{"formula": "dried non-crystalline SiO2 with strained, surface-exposed Si and free OH at an areal density of 1.4 nm⁻²", "case": "N atom (bonded to H and 2 Si, and to Si of the surface) of intact adsorbed SiMe3(NHSiMe3), adsorption density 0.69 nm⁻²", "xc": "r2SCAN+rVV10", "remark": "one small patch, and a learned potential made the glass; the surface is metastable, as it has a lower form", "r(N-H) [angstrom]": 1.03, "shortest N–Si bond length [angstrom]": 1.84, "maximum bond distance r_max(N–Si) [angstrom]": 1.86, "N(adsorbate)-Si(surface) bond distance [angstrom]": 1.91, "vertical offset Δz from the highest non-H atom of the pre-adsorption surface [angstrom]": 0.3}
{"formula": "(10-10) surface of β-Si3N4 with NH2 and NH coverages of 4.5 and 4.5 nm⁻²", "case": "surface N atom (bonded to H and Si, and to Si of the adsorbate; accepting an H bond from N, donating an H bond to N; 0.1 Å above the adsorbate-free surface's top heavy atom) beside the adsorbed product of the step N-H* + SiMe3(NMe2) → N-SiMe3* + HNMe2, adsorption density 0.76 nm⁻²", "xc": "r2SCAN+rVV10", "remark": "the product may have lower forms", "r(N-H) [angstrom]": 1.02, "r(N-Si) [angstrom]": 1.73, "nitrogen–silicon bond distance to the adsorbate [angstrom]": 1.74, "length of the hydrogen bond donated to nitrogen, measured between H and the acceptor [angstrom]": 2.13, "H···A hydrogen-bond length (accepted from N) [angstrom]": 2.37}